Simulation summary

GeSi5N8 [Pm, No. 6]
functional: DFT (PBE)
electron effective mass: 0.47 m_0

WMoS2Te2 [Cm, No. 8], freestanding sheet, 2 layers
functional: r²SCAN+D3(BJ)
electron effective mass: 0.47 m_0

Bi4S4BrCl3 [Pm, No. 6]
functional: PBE+D3
electron effective mass: 0.49 m_0

CsKSe3 [Cm, No. 8]
functional: DFT (PBEsol)
electron effective mass: 0.48 m_0

Cd4SnSiO8 [F-43m, No. 216]
functional: DFT (PBEsol)
electron effective mass: 0.20 m_0

La2Zr2O7 pyrochlore
functional: revPBE
electron effective mass: 1.08 m_0

BiAs3Al4O12 [R3m, No. 160]
functional: DFT (PBE)
electron effective mass: 0.62 m_0

Hf3SSe5 [R3, No. 146]
functional: DFT-LDA
electron effective mass: 0.45 m_0

Sr6N2BiSb [Fm-3m, No. 225]
functional: DFT (PBE)
remark: doubtful: the gap is so narrow that the bands may be inverted
electron effective mass: 0.18 m_0

Mg4Zn2S3Te3 [Cm, No. 8]
functional: DFT (PBEsol)
electron effective mass: 0.21 m_0

Sc4Y2AlGaN8 [Fmmm]
functional: DFT (PBEsol)
remark: doubtful
electron effective mass: 0.21 m_0

SnSiO4 [C2, No. 5]
functional: r2SCAN meta-GGA
electron effective mass: 0.63 m_0

NaAgTiWO6 [R3, No. 146]
functional: LDA (VWN)
electron effective mass: 1.20 m_0

HfZrO4 [I41/a, No. 88]
functional: DFT (PBE)
electron effective mass: 0.86 m_0

Li2ZrMoO6 [R-3, No. 148]
functional: DFT-LDA
electron effective mass: 0.63 m_0

As2Se3 [C2/m], sheet, 2 layers
functional: PBE+D3
electron effective mass: 0.13 m_0

Li2TaNbO6 [R-3]
functional: DFT (PBEsol)
electron effective mass: 0.60 m_0

HfPtS2Se2 [Pm, No. 6], freestanding sheet, 2 layers
functional: DFT-LDA
remark: doubtful: the gap is so narrow that the bands may be inverted
electron effective mass: 0.45 m_0

3R-MoSe2, freestanding sheet, 3 layers
functional: DFT-LDA
electron effective mass: 0.65 m_0

SnPtS2Se2 [P2/m, No. 10], freestanding sheet, 1 layer
functional: PBE+D3(BJ)
electron effective mass: 0.46 m_0

VCoNiSi3 [R3m]
functional: PW91
remark: doubtful
electron effective mass: 3.00 m_0

AgBiMo2O8 [I-4, No. 82]
functional: r2SCAN meta-GGA
electron effective mass: 1.57 m_0

Zr2O2STe [P21, No. 4]
functional: DFT (PBE)
electron effective mass: 0.91 m_0

GaAl3Sb3As [Pm, No. 6]
functional: r2SCAN meta-GGA
electron effective mass: 0.19 m_0

Rb2Pb2Sn2O7 [P-3, No. 147]
functional: DFT (PBE)
electron effective mass: 0.80 m_0

YGa2AlN4 [Pm, No. 6]
functional: DFT (PBEsol)
electron effective mass: 0.22 m_0

SiGe3O8 [C2, No. 5]
functional: DFT (PBE)
electron effective mass: 0.52 m_0

2H-MoTe2, freestanding sheet, 1 layer
functional: rVV10
electron effective mass: 0.58 m_0

Sn5S3Se7 [Cm, No. 8], freestanding sheet, 2 layers
functional: PBE+D3(BJ)
remark: doubtful
electron effective mass: 0.34 m_0

HfSn2S4Se2 [Cm, No. 8]
functional: PBE+D3(BJ)
electron effective mass: 0.76 m_0

In2Ga2AlP5 [R3m]
functional: DFT-LDA
electron effective mass: 0.08 m_0

Li2S3 [Cmc21, No. 36]
functional: DFT (PBE)
electron effective mass: 0.61 m_0